Calculated properties

According to DFT-r2SCAN, intermetallic Cu5Au2Al2 in C2/m, #12 has a calculated electronic band gap of 0.0 eV.
According to DFT-r2SCAN, lanthanum manganese iridium phosphide (La2MnIr4P3) in P-4m2, #115 has a modulus of the manganese nuclear quadrupole coupling e²Qq/h of 12.2 MHz and a highest ν_NQR(Mn) of 3.65 MHz.
Measurements on SiP (Cmc21) find a formation enthalpy of -15 kcal/mol. According to r2SCAN+rVV10, SiP in R-3m has a formation energy from the elements of -0.2 eV/atom.
According to DFT-r2SCAN, intermetallic FeCoIr6 in P4/mmm, #123 has a magnitude of the Fe spin magnetic moment with spin-orbit coupling of 3.21 μ_B and a magnitude of the Co spin magnetic moment with spin-orbit coupling of 2.07 μ_B.
At the DFT-r2SCAN level, Ba3Zn3Ge2 in Cmcm shows a reflectivity (450 nm) of 43 %, a reflectivity (550 nm) of 43 %, a reflectivity (633 nm) of 47 % and a reflectivity (650 nm) of 48 %.
At the DFT-r2SCAN level, pyrite-type O2Rh shows a real part of the dielectric function at 633 nm of 4.7 and an ε2 at 633 nm of 6.0.
According to r2SCAN+rVV10, C10H8ClN3O2Zn in P-1, #2 has a formation energy from the elements of -0.3 eV/atom.
According to r2SCAN+rVV10, sodium neptunium selenide (NaNpSe2) in R-3m, #166 has a NN Np–Se separation of 2.95 Å and a NN Na–Se separation of 3.03 Å.